When the reaction Ru(EtCp)(dmpd)* → Ru(dmpd)* + (EtCp)* on Ru(0001) precovered with 5.0 O per nm² (1.59 nm² cell, dmpd: 2,4-dimethylpentadienyl) is calculated with RPBE//rev-vdW-DF2 (remark: the saddle is mainly another motion than the bond's breaking; the clean surface's value is doubtful), the energy of the transition state less that on the clean surface, both relative to the gas is 0.65 eV.
We ran RPBE//rev-vdW-DF2 on MoF6(ads) → MoF5(ads) + F(ads) on Mo(110) at a NH precoverage of 5.3 nm⁻² (surface cell area 1.12 nm²) (remark: the layer rearranges into a higher form than its reference, and a lower one may exist; DFT didn't follow the whole path; the saddle is mainly another motion than the bond's breaking; the clean surface's value is doubtful) and found that its energy of the transition state less that on the clean surface, both relative to the gas is -0.29 eV.